ordered Cs₀.₅Rb₀.₅F(11-20) slab in No. 166, 6.3 Å film by DFT (PBE) → electron affinity 1.10 eV